Simulation summary

crystal  space group  case  method  result
BaMnP(100) slab  P4/nmm  slab thickness = 9.4 Å  HSE03  density of states within about 0.2 eV of the Fermi level 0.548 states/eV per atom; spin polarisation near the Fermi level -17.73 %; largest spin moment on one atom 3.046 μB
La5GaSe4(100) slab  I4/m  slab thickness = 4.8 Å  PBEsol  density of states within about 0.2 eV of the Fermi level 0.819 states/eV per atom
Np2Se5(001) slab  P4_2/nmc  slab thickness = 5.2 Å  r2SCAN  density of states within about 0.2 eV of the Fermi level 0.484 states/eV per atom; spin polarisation near the Fermi level 78.82 %
ordered Hf1.5Ti0.5Pd  P4mm  -  HSEsol  density of states within about 0.2 eV of the Fermi level 0.496 states/eV per atom
CoNiCuAl2(11-20) slab  P3m1  slab thickness = 5.9 Å  mBEEF  density of states within about 0.2 eV of the Fermi level 0.688 states/eV per atom
Sc2ZrO  P63/mmc  (11-20) surface, 6.3 Å film  HISS  density of states within about 0.2 eV of the Fermi level 0.618 states/eV per atom
Mg4Rh2Ag3  P-3m1  -  r2SCAN  density of states within about 0.2 eV of the Fermi level 0.302 states/eV per atom
Ir2ZnAl(110) slab  Fm-3m  slab thickness = 8.5 Å  WC  density of states within about 0.2 eV of the Fermi level 0.566 states/eV per atom
NiCuZnAl  P4mm  (110) surface, 4.1 Å film  r2SCAN  density of states within about 0.2 eV of the Fermi level 0.580 states/eV per atom
HfAuAl(11-20) slab  P-6m2  slab thickness = 11.0 Å  MS1  density of states within about 0.2 eV of the Fermi level 0.709 states/eV per atom
Sr6ZnBi2  P-62m  -  r2SCAN  density of states within about 0.2 eV of the Fermi level 0.566 states/eV per atom; shear modulus (Hill average) 15.76 GPa; Young's modulus (Hill average) 39.08 GPa; elastic constant C11 45.07 GPa; elastic constant C12 17.24 GPa; elastic constant C13 15.84 GPa
RuCuGa2(110) slab  P4/mmm  slab thickness = 4.4 Å  PBEsol  density of states within about 0.2 eV of the Fermi level 0.619 states/eV per atom